Computed values

Sc4AlInN6 (space group C2/m), (010) surface, 14.0 Å film
functional: PBEsol
surface formation energy: 2.75 J m⁻²

Si2CGe (space group P3m1)
functional: PBE
lattice parameter along the a axis: 3.478 Å
unit cell dimension c: 11.82 Å
ρ: 3.776 g/cc
mean nearest-neighbour (NN) spacing: 2.067 Å
closest atom–atom distance: 1.901 Å